Simulation summary

compound	system	theory	result
4H-SiC	Au replacing C (Au_C), on the 2b site with 4 Si neighbours at a mean 1.88 Å	DD-RSH-CAM	nearest-neighbour Au–Si distance, charge state 0 2.24 Å; displacement of Au from the lattice site in charge state 0 0.13 Å; nearest-neighbour Au–Si distance, charge state -1 2.23 Å; displacement of Au from the lattice site in charge state -1 0.12 Å
zinc-blende Ge0.5Si0.5	Au interstitial (Au_i)	HSE06	nearest-neighbour Au–Si distance, charge state +1 2.43 Å; nearest-neighbour Au–Si distance, charge state 0 2.44 Å